{"formula": "monoclinic Ag2Te", "xc": "r²SCAN+rVV10", "net magnetic moment [μB per atom]": 0.00}